Calculated properties

| Crystal | Space group | Functional | Result |
|---|---|---|---|
| K3Ba2RuO6 | C2/m | r2SCAN | number of electrons in occupied 2p states per O atom 5.2; occupied O 2p band centre relative to the VBM -2.10 eV |
| Ba2CdCl6 | P2_1/c | r²SCAN+rVV10 | hole effective mass at 14 degrees from the crystallographic c direction 3.8 m0; effective hole mass along a direction tilted 14° from the normal to the b–c plane 9.8 m0; hole effective mass along b 10 m0 |